Simulation summary

MACE-MPA-0 (machine-learned potential) predicts that MgBiO₃ (space group R3̄) has a Voigt–Reuss–Hill shear modulus of 60.85 GPa, a Young's modulus E in the Hill approximation of 157.3 GPa, an elastic stiffness coefficient c11 of 218.1 GPa, an elastic stiffness coefficient c12 of 89.37 GPa, an elastic stiffness coefficient c13 of 82.17 GPa and an elastic stiffness coefficient c33 of 196.5 GPa.
HSE06 gives FrPbF₃ (space group R3c) a calculated VBM–CBM gap of 4.54 eV.
r²SCAN gives TiIrRhPt (space group Pmmm) (+3% uniaxial strain along [100]) a calculated VBM–CBM gap of 0.00 eV.
HSE06 gives CsAgPo (space group P4/nmm) a lowest q = 0 optical phonon frequency ν_opt (minus sign if imaginary) of 22.13 cm-1.
SCAN gives Ti₃Ga (space group Pm3̄n) a calculated VBM–CBM gap of 0.00 eV.
HSE06+D3 predicts that gallium monochloride (space group C2/m) (+3.6% shear strain between [100] and [010]) (remark: without LO-TO splitting) has a top zone-centre optical mode of 321 cm-1.
r²SCAN predicts that AgBSe2 (space group C2/m) has a calculated density of 5.617 g/cm^3, an avg. NN distance rNN of 2.116 angstrom, an a of 10.81 angstrom, a unit-cell parameter b of 7.745 angstrom, a unit-cell edge length c of 4.024 angstrom and an angle β between the conventional lattice vectors a and c of 103.8 °.
PBEsol predicts that YNbS₄ (space group I4₁/a) (remark: doubtful) has a relative permittivity εr (electronic contribution, averaged over directions) of 10.57 and a direction-averaged n(0) of 3.251.
r²SCAN gives CaOF (space group C2/m) an a of 6.415 angstrom, a unit-cell parameter b of 3.940 angstrom, a unit-cell edge length c of 6.304 angstrom, a calculated density of 3.159 g/cm^3, an avg. NN distance rNN of 2.063 angstrom and an angle β between the conventional lattice vectors a and c of 97.80 °.
r²SCAN gives SrCuBiTe3 (space group P21/m) (remark: without LO-TO splitting) a top zone-centre optical mode of 163 cm-1.
MACE-MPA-0 (machine-learned potential) gives K₂InGaS₄ (space group I4̄) (remark: doubtful: the cell is unstable against strain in DFT) an elastic stiffness coefficient c11 of 63.00 GPa, an elastic stiffness coefficient c12 of 21.16 GPa, an elastic stiffness coefficient c13 of 19.84 GPa, an elastic stiffness coefficient c33 of 24.64 GPa and an elastic stiffness coefficient c44 of 15.18 GPa.
PBEsol gives TiPtSi (space group Pnma) a cell volume per atom of 14.5 Å³ per atom.
PBEsol gives CsRbLi₄AsP (space group Pmm2) a lowest q = 0 optical phonon frequency ν_opt (minus sign if imaginary) of 39.25 cm-1.
r²SCAN gives Cd₃Zn₄Se₇ (space group R3m) (+2% biaxial strain in the (0001) plane) a cell volume per atom of 25.9 Å³ per atom.
r²SCAN gives K3F2Br (space group Immm) an a of 4.310 angstrom, a unit-cell parameter b of 5.237 angstrom, a unit-cell edge length c of 13.40 angstrom, a calculated density of 2.582 g/cm^3, an avg. NN distance rNN of 2.702 angstrom and a mean nearest-neighbour (NN) distance of bromine for a coordination number of 8 of 3.433 angstrom.
rMGGAC gives Be₄Se₃O (space group P4̄3m) (on the lattice of Be4S3O) a calculated VBM–CBM gap of 2.21 eV.
r²SCAN predicts that Rb₂YScSe₄ (space group P2/m) (-1.2% uniaxial strain along [001]) has a distance from Sc to its farthest first-shell neighbor of 2.782 angstrom and an average strain perpendicular to the loading direction of 0.287 %.
r2SCAN+D3(BJ) gives SrAl₂SnO₆ (space group R3̄) an orientationally averaged effective hole mass (harmonic average) of 1.888 m₀ and a maximum zone-centre phonon frequency ω_max of the modelled cell of 654.0 cm-1.
PBEsol+DMFT predicts that beta-aluminium titanate has a largest long-lived d-shell local moment in the paramagnetic state of 0.000 μ_B and a max. d-shell μ_inst of 1.171 μ_B.
rMGGAC predicts that LaHTeSe (space group Pm) (remark: doubtful) has an orientationally averaged effective hole mass (harmonic average) of 0.595 m₀.
HSE06 gives Si₄GeSn₃ (space group Pmm2) (+0.8% biaxial strain in the (010) plane) a strain energy of 1.616 meV/atom and a mean in-plane normal stress in the tension-positive convention of 1.243 GPa.
PBEsol predicts that GeSiN₂O (space group Cm) (+1% biaxial strain in the (001) plane) has a strain energy of 2.084 meV/atom and a mean in-plane normal stress in the tension-positive convention of 2.630 GPa.
SevenNet-0 (machine-learned potential) predicts that CsKO₂Cl (space group Cm) has a cell volume per atom of 29.0 Å³ per atom.
r²SCAN predicts that BaPbTe₂ (space group R3̄m) has an elastic stiffness coefficient c13 of 28.70 GPa, an elastic stiffness coefficient c33 of 54.23 GPa, an elastic stiffness coefficient c44 of 30.86 GPa, a Hill-averaged Poisson ratio of 0.268, a polycrystalline longitudinal sound velocity of 3.147 km s⁻¹ and a S-wave velocity of the polycrystalline material of 1.771 km s⁻¹.
rev-vdW-DF2 gives ScCu₂YO₄ (space group P3̄m1) an enthalpy of formation of -2.53 eV atom⁻¹.
HSE06 gives palladium monogermanide (space group P2₁3) (at 5 GPa) a mean density of states in a window of roughly ±0.2 eV centred on EF of 0.243 states/eV per atom.
LDA gives Al₃Ga₂Sb₂As₃ (space group Cm) (+1% biaxial strain in the (001) plane, other dimensions held) a calculated VBM–CBM gap of 0.70 eV.
r²SCAN predicts that MgK₂ZnH₂F₄ (space group I4/mmm) has a cell volume per atom of 13.0 Å³ per atom.
PBEsol gives NbRuIrMo (space group Pmmm) a cell volume per atom of 15.0 Å³ per atom.
AM05 predicts that Cs₆AgAuO₂ (space group P6̄m2) (remark: doubtful: it includes the strain energy of another functional's geometry) has an enthalpy of mixing ΔH_mix from the P63/mmc end members Cs₃AuO and Cs₃AgO of 1.268 meV/atom.
MACE-MPA-0 (machine-learned potential) predicts that ZrNi₆Al (space group P4/mmm) (+3% biaxial strain in the (110) plane) (remark: without LO-TO splitting) has a top zone-centre optical mode of 265 cm-1.
r²SCAN gives CaSc₂Au₃ (space group P4/mmm) (on the lattice of CaY2Au3) a mean density of states in a window of roughly ±0.2 eV centred on EF of 0.706 states/eV per atom, an intraband plasma frequency ωp (E ∥ ab) of 5.146 eV and a ρλ perpendicular to the c-axis of 11.19 10⁻¹⁶ Ω m².